Calculated properties

compound, symmetry, system, functional, remark, result
D019 MoIr₃, -, "Mo-site Co, 25% Co", GGA-PBEsol, -, a 5.458 angstrom; length of lattice vector c 4.350 angstrom; mean distance between the dopant and its 12 nearest neighbours 2.705 angstrom; relative change in volume per atom -1.275 %
rhombohedral ScCrAs₂, R3̄m, -, GGA-PBEsol, -, magnetic moment 0.7 μB/atom
W3Se2S3Te, Cm, -, MS0, doubtful: it includes the strain energy of another functional's geometry, formation energy per atom -0.5 eV atom⁻¹
monoclinic Na₂TlAs(010) surface, P2₁/m, 11.3 Å film, GGA-PBEsol, -, EA 2.9 eV
NiAu4Cu5, P4/mmm, "(110) surface, 4.1 Å film", r²SCAN, -, average distance from each atom to its closest neighbor 2.527 angstrom; slab thickness d between the centres of the outermost atoms 2.138 angstrom; smallest interatomic separation 2.349 angstrom
trigonal TiNb₃C₂As₂(112̄0) surface, P3m1, 4.9 Å film, r²SCAN, -, average distance from each atom to its closest neighbor 2.240 angstrom; slab thickness d between the centres of the outermost atoms 3.987 angstrom; smallest interatomic separation 2.078 angstrom
NH4At, P-43m, "P substituting for N, 1 in 8", r²SCAN, -, substitution energy 2.1 eV
LaPtPdAl2, P4/nmm, -, GGA-PBEsol, -, formation energy per atom -1.0 eV atom⁻¹
tetragonal HfZnGa₆, P4/mmm, "neutral Ga-on-Hf antisite, 32-atom cell", HISS, -, electronic density of states near the Fermi level (within about 0.4 eV) 0.313 states/eV per atom
cubic Ba₄CaSn₃O₁₂, Im3̄m, "neutral Ca-on-Sn antisite, 40-atom cell, from the pure elements", HSE, doubtful: it includes the strain energy of another functional's geometry, ΔE_f 4.0 eV
orthorhombic Pd₂Ni(110) surface, Immm, 10.8 Å film, r2SCAN+rVV10, -, magnetic moment 0.5 μB/atom
tetragonal Mn₂FeCo(100) surface, I4/mmm, 5.2 Å film, GGA-PBEsol, doubtful, surface energy σ 3.3 J m-2
Pd3Ge, I4/mcm, "Cu substituting for Pd (13-fold site), 1 in 24", HSE, -, substitution energy 0.5 eV
orthorhombic ordered Hg₀.₂₅Zn₀.₇₅Te, Pmn2₁, "Te-site S (site 1 of 3), 1 in 16", evGW@r2SCAN, -, theoretical widest band gap in the vicinity of the Fermi level 1.683 eV; theoretical gap between the highest occupied and lowest unoccupied levels 1.683 eV
tetragonal MoRh, P4/mmm, -, HSE, doubtful: it includes the strain energy of another functional's geometry, formation energy per atom -0.2 eV atom⁻¹
monoclinic ordered Hf₀.₅Ti₀.₅SSe, P2/m, "sheet, 1 layer", r²SCAN, -, IP 5.8 eV
rhombohedral V₃C₂(0001) surface, R3̄c, 4.6 Å film, HSE, -, E_vac − E_F 5.4 eV
Au6Cu5In, P2/m, -, PET-OMat-S (machine-learned potential), -, atomic volume 16 Å³/atom
MgY2Au, P4/mmm, "(110) surface, 12.9 Å film", HISS+SOC, doubtful: it includes the strain energy of another functional's geometry, surface energy σ 1.1 J m-2
orthorhombic ZrAuAl₂, Cmcm, -, HISS, -, electronic density of states near the Fermi level (within about 0.2 eV) 0.452 states/eV per atom
HfAs, Cmcm, "(001) surface, 17.5 Å film", optB86b-vdW, -, electronic density of states near the Fermi level (within about 0.2 eV) 0.423 states/eV per atom
Mg2NiAg, P4/mmm, "(110) surface, 10.8 Å film", r²SCAN, -, surface energy σ 1.1 J m-2
tetragonal MnCo₄Ni₄(100) surface, I4/mmm, 7.4 Å film, HSE, -, electronic density of states near the Fermi level (within about 0.2 eV) 0.221 states/eV per atom; spin polarization around the Fermi energy -0.45 %; max. atomic spin moment m_s 3.842 μB
cubic Ba₄SrB₃N₆, Im3̄m, "neutral N vacancy, 28-atom cell", GGA-PBEsol, -, electronic density of states near the Fermi level (within about 0.4 eV) 0.429 states/eV per atom
SnGeC2, Amm2, -, r²SCAN, -, atomic volume 19 Å³/atom
triclinic TlHgInBrCl₅, P1, -, LAK, -, effective mass of electrons 0.94 m₀
tetragonal Y₄CNO₂, I4/mmm, -, LDA, -, electronic density of states near the Fermi level (within about 0.4 eV) 0.206 states/eV per atom
orthorhombic Al₂SSe₂(010) surface, Imm2, 11.3 Å film, HISS, -, theoretical direct band gap 3.859 eV
hexagonal SrHf₃As₄, P6₃/mmc, "neutral As vacancy (next to 6 Hf), 48-atom cell", HSE, -, electronic density of states near the Fermi level (within about 0.4 eV) 0.276 states/eV per atom
monoclinic La₂YCu₃O₆(110) surface, C2/m, 7.2 Å film, HSE, -, theoretical band gap 3.7 eV
tetragonal ZrNi₂Si₂, I4/mmm, "Si-site In, 1 in 10", r2SCAN+SOC, doubtful: it includes the strain energy of another functional's geometry, substitution energy 2.4 eV
tetragonal AgHg₂AlTe₄, I4̄2m, -, M11, -, theoretical band gap 4.7 eV